Calculations on magnesium incorporated on the gallium sublattice adjacent to an arsenic vacancy in gallium monoarsenide (GaAs) (charge state +2) with DFT-r2SCAN (remark: such values missed their lab check; one k-point can split like atoms by about 0.3 eV) yield an initial-state chemical shift of the As 3d binding energy with respect to the defect-free host, averaged over 3 atoms located 3.1 Å from the center of the defect of -0.06 eV, an initial-state chemical shift of the As 3d binding energy with respect to the defect-free host, averaged over 4 atoms located 4.3 Å from the center of the defect of 0.59 eV and an initial-state chemical shift of the As 3d binding energy with respect to the defect-free host, averaged over 3 atoms located 5.2 Å from the center of the defect of 0.63 eV.